Simulation summary

Q: What does ωB97M-V/SMD//B3LYP-D4 give for intermediate IM2 in the attack of H3PO4 on NbO(OH)2-ONbO(OH)2 (a molecular model of Nb2O5) leading to Nb–O cleavage in water (3 further explicit waters, etchant at 1 mol/L, a path on which the metal first binds the new group; at this point: with the bond whole and a new group other than water on the metal)?
A: The Nb-O Wiberg bond order (bond to the leaving group) is 0.73, the intrinsic atomic orbital charge on the central Nb is 1.81 e and the intrinsic atomic orbital charge on the leaving O is -0.78 e.

Q: What does ωB97M-V/SMD//B3LYP-D4 give for the first transition state for Nb–O bond cleavage in NbO(OH)2-ONbO(OH)2 (Nb2O5 cluster model) by HF in water (3 further explicit waters, etchant at 1 mol/L, a path on which the metal first binds the new group; at this point: Nb-F forms and 2 H transfers)?
A: The Nb-O Wiberg bond order (bond to the leaving group) is 0.88, the intrinsic atomic orbital charge on the central Nb is 1.87 e, the intrinsic atomic orbital charge on the leaving O is -0.84 e and the Nb-F Wiberg bond order (forming bond) is 0.08.